[HSE06+D3] C2HgN2 (I-42d, #122), pressurized to 6 GPa: relative change in volume ΔV/V_0 = -22.45 %
[DFT (r2SCAN)] PbHg2Te3 (P-3m1, #164), pressurized to 3 GPa: relative change in volume ΔV/V_0 = -5.293 %
[DFT (r2SCAN)] Cu2NiSn (R3m, #160), pressurized to 7.5 GPa: relative change in volume ΔV/V_0 = -4.504 %
[hybrid DFT (HSE06)] CaO2 (I4/mmm, #139), pressurized to 8 GPa: relative change in volume ΔV/V_0 = -8.694 %
[HSE06+D3] CS14 (R-3m, #166), pressurized to 8 GPa: relative change in volume ΔV/V_0 = -31.38 %
[DFT (r2SCAN)] ordered Mo0.5W0.5Ir3Ge4 (R3, #146), pressurized to 12 GPa: relative change in volume ΔV/V_0 = -7.296 %
[DFT (r2SCAN)] Fe3Ni5 (P4/mmm, #123), pressurized to 9 GPa: relative change in volume ΔV/V_0 = -3.939 %
[hybrid DFT (HSE06)] ordered Si0.5Ge0.5C (P3m1, #156), pressurized to 4 GPa: relative change in volume ΔV/V_0 = -1.786 %